Crystal  Space group  Case  Method  Remark  Result  experimental value
CeBN  Cmcm, #63  without spin polarization  r2SCAN  -  density 7.21 g/cm³; cohesive energy 6.33 eV/atom; states at Fermi level 0.686 per eV per atom  -
Sc4InN5  P4/nmm, #129  -  r2SCAN  -  density 4.34 g/cm³; energy above competing phases 43 meV/atom; cohesive energy 5.97 eV/atom; states at Fermi level 0.06 per eV per atom  -
MnFeSe2I  P2  -  r2SCAN+rVV10  -  density 5.05 g/cm³; energy above competing phases 44 meV/atom; cohesive energy 3.63 eV/atom  -
TbMoFe11  Imm2  -  r2SCAN  4f moments left out  magnetic moment 2.00 μB per atom  -
NbCoB  Cmcm, #63  -  r2SCAN  -  formation energy -0.51 eV per atom  -
SrInRuO5  P-1  -  r2SCAN  -  density 5.40 g/cm³; energy above competing phases 74 meV/atom; cohesive energy 4.95 eV/atom  -
Mn3TiTc2O9  Cc, #9  -  r2SCAN+U  -  largest atomic moment 4.14 μB; magnetisation 0.00 T; lead of parallel spins over the best other order -113 meV per magnetic atom  -
LiCo2MoN4  I-42m  -  r2SCAN  -  volume 11.2 Å³ per atom  -
cupric metaphosphate  C2/c, #15  -  r2SCAN  -  formation energy -1.97 eV per atom  -
Mg6Bi3Sb  R-3, #148  -  r2SCAN  -  formation energy -0.33 eV per atom  -
TiTaN  P3m1  -  r2SCAN  -  magnetic moment 0.00 μB per atom  -
Zn3P2  P42/nmc  -  the learned potential PET-MAD, at its own relaxed structure and not DFT's  -  volume in a learned potential, at its own relaxed structure 18.06 Å³ per atom; formation energy in a learned potential, at its own relaxed structures -0.272 eV per atom; energy above rivals in a learned potential, at its own relaxed structures 21 meV per atom  Zn3P2 (tetragonal, P42/nmc): formation enthalpy -39.5 kcal/mol (298 K, from red phosphorus)
LiBe4N3  P3m1, #156  -  r2SCAN  -  volume 7.3 Å³ per atom  -
SrC2  C2/c  -  HSE06  -  theoretical least direct gap 3.75 eV  -
ZnGa2TiO6  R3, #146  -  r2SCAN  -  formation energy -2.33 eV per atom  -
CuInGe2As4  I-4, #82  -  r2SCAN  -  density 5.51 g/cm³; energy above competing phases 2 meV/atom; states at Fermi level 0.00 per eV per atom  -
Zn2In2Se5  Pc, #7  -  r2SCAN+rVV10  -  formation energy -0.75 eV per atom  -
RhHgCd  Pmmm, #47  -  r2SCAN+rVV10  -  magnetic moment 0.00 μB per atom  -
Cs4MnFe3O8  P21/m, #11  -  HSE06  -  formation energy -1.70 eV per atom  -
AgCuZr2N2S2  Pm, #6  -  r2SCAN  -  magnetic moment 0.00 μB per atom  -
Ca2Y2O5  P21/m  -  r2SCAN  -  theoretical least direct gap 3.74 eV  -
MgSc2TaS6  C2/m, #12  -  r2SCAN+rVV10  -  formation energy -1.78 eV per atom  -
Ti3GaB8  P6/mmm, #191  -  r2SCAN  -  shear modulus 187.7 GPa; Young's modulus 446 GPa  -
Al17O21N3  P1, #1  -  r2SCAN  -  magnetic moment 0.00 μB per atom  -